| compound | space group | case | method | remark | result |
|---|---|---|---|---|---|
| AlNb5Sb2 | I4/mcm | neutral Nb vacancy, site 4b at 0 0.5 0.25, Nb-rich | r²SCAN | - | defect formation enthalpy ΔHf 1.09 eV |
| Ir2CaP2 | P3221 | Si replacing P | HSE06 | - | acceptor ionization energy (0/-) 0.00 eV; (0/-) charge transition level below the CBM 0.72 eV |
| ZnSnxGe1−xP2 (x = 0.25) | I-42d | random solid solution | HSE06 | - | Eg to the CB edge at the BZ-boundary k-point (0.5, 0.5, 0) 1.95 eV; conduction band edge near k = (0, 0, 0.66) relative to the VBM 2.11 eV |
| SmFe3(BO3)4 | R32 | (10-11) surface, ending in O over O and B, from the bulk band edges | r²SCAN+U | 4f levels left out | electron affinity 4.41 eV |
| AgGaSiS4 | I-4 | S vacancy | r²SCAN with HSE06 band edges | - | emission linewidth at room temperature for hole capture by the -1 charge state 0.34 eV |
| CuAu-ordered In0.5Ga0.5P | P-4m2 | Sn replacing In | r²SCAN with HSE06 band edges | - | (+/0) charge transition level above the VBM 1.74 eV; donor ionization energy (+/0) 0.01 eV |
| Sr2SeCl2 | R-3m | - | HSE06 | - | computed single-layer band gap 4.55 eV |
| 2H-moly disulfide | - | F replacing S | DD-RSH-CAM | The perfect crystal gains by a distortion that a defect or a carrier set off in another calculation, so it is probably unstable at 0 K, and these numbers are for the undistorted form | zero-phonon line (ZPL) for electron capture at q = +1 0.91 eV; Franck–Condon shift for electron capture at charge +1 0.36 eV; mean energy of the phonons coupled to electron capture by a center of charge +1 20 meV; lower-bound estimate of the Huang–Rhys parameter S for electron trapping in charge state +1 17.7; classical NMP barrier (e⁻ capture, initial charge state +1) 0.21 eV; emission peak energy for radiative electron capture in charge state +1 0.55 eV |
| ordered Cd0.8Zn0.2Te | R3m | N replacing Te, site 3a at 0 0 0.95, in the growth that favours it most | r²SCAN+rVV10 with HSE06 band edges | - | formation energy E_f of the defect with charge +1 for a Fermi level at the top of the valence band 4.04 eV; formation energy E_f of the defect with charge 0 for a Fermi level at the top of the valence band 3.30 eV; formation energy E_f of the defect with charge -1 for a Fermi level at the top of the valence band 3.37 eV |
| HgMg2S3 | Fdd2 | S vacancy, site 16b at 0.01 0.08 0.88 | r²SCAN with HSE06 band edges | further charges may be stable | ZPL energy for hole capture by the -2 charge state 2.49 eV; Franck–Condon shift for hole capture at charge -2 0.61 eV; avg. phonon energy (h⁺ capture at q = -2) 24 meV; classical activation barrier to radiationless hole capture at a centre of charge -2 1.47 eV; peak emission energy Eem for hole capture at charge -2 (if radiative) 1.89 eV; emission linewidth at room temperature for hole capture by the -2 charge state 0.43 eV |
| YBO2Te(100) surface | Cmc21 | outermost layer YBO2Te, subsurface YBO2Te, from the bulk band edges | r²SCAN | - | ionization energy 4.31 eV |
| ordered SrZr0.75Ti0.25O3 | P-1 | Al replacing Zr, site 1b at 0 0 0.5 | r²SCAN with HSE06 band edges | further charges may be stable | acceptor ionization energy (0/-) 1.00 eV; (0/-) charge transition level below the CBM 3.24 eV |